Within DFT-r2SCAN, an O vacancy in a stack of monoclinic HfO2(010) between TiN(001) electrodes with 3.7 more O per nm² (6.7 Å from the electrode's outer plane at interface 1, in the monoclinic HfO2, at a site bonded to 3 Hf, 9.4×10¹³ per cm²) (remark: one site in one model) is found to have a charge state at the electrode Fermi level of 2 e, a Bader charge transfer from defect to electrode, in electrons gained by the electrode of 1.05 and a minimum Hf–Hf separation across the vacancy of 3.78 Å.